First-principles data

Crystal & Space group & Case & Theory & a [Å] & Lattice parameter c [Å] & Average of the 6 shortest interatomic distances from the doping site [Å] & Volume change per atom [%] \\
\hline
SbNi$_{2}$AlO$_{6}$ & R3, no. 146 & aluminum-site tin, substitution level 1/4 & DFT (PBE) & 5.154 & 13.85 & 2.098 & 3.676 \\